Calculated properties

Task: estimate the HSE06 + spin-orbit coupling result for AlAs<sub>0.0625</sub>P<sub>0.875</sub>Sb<sub>0.0625</sub>/ZnS<sub>1−x</sub>Te<sub>x</sub> (x = 0.25) (substrate: GaAs(110)) (remark: this method failed a lab check: barrier for electrons).
Answer: conduction band discontinuity ΔE<sub>c</sub> (positive if higher in ZnS<sub>0.75</sub>Te<sub>0.25</sub>) 0.047 eV

Q: What does HSE06 + spin-orbit coupling give for InP/In<sub>x</sub>Al<sub>1−x</sub>As (x = 0.6875) (substrate: InP(110))?
A: The conduction band discontinuity ΔE<sub>c</sub> (positive if higher in In<sub>0.6875</sub>Al<sub>0.3125</sub>As) is 0.009 eV, the valence band discontinuity ΔE<sub>v</sub> (positive if higher in InP) is -0.369 eV, the calculated E<sub>g</sub>(InP) is 1.384 eV and the calculated E<sub>g</sub>(In<sub>0.6875</sub>Al<sub>0.3125</sub>As) is 1.024 eV.

Q: What does a dielectric-dependent hybrid + spin-orbit coupling give for Sr0.5Pb0.5SnO3/BaHf0.25Ge0.75O3 on KTaO3(001) (remark: this method failed a lab check: barrier for electrons)?
A: The conduction band discontinuity ΔE<sub>c</sub> (positive if higher in BaHf<sub>0.25</sub>Ge<sub>0.75</sub>O<sub>3</sub>) is -0.456 eV.

Q: What does HSE06 + spin-orbit coupling give for GaAs/Al<sub>x</sub>Ga<sub>1−x</sub>As (x = 0.9375) (substrate: Al<sub>0.9375</sub>Ga<sub>0.0625</sub>As(001))?
A: The conduction band discontinuity ΔE<sub>c</sub> (positive if higher in Al<sub>0.9375</sub>Ga<sub>0.0625</sub>As) is 0.155 eV, the valence band discontinuity ΔE<sub>v</sub> (positive if higher in GaAs) is 0.564 eV, the calculated E<sub>g</sub>(GaAs) is 1.271 eV and the calculated E<sub>g</sub>(Al<sub>0.9375</sub>Ga<sub>0.0625</sub>As) is 1.990 eV.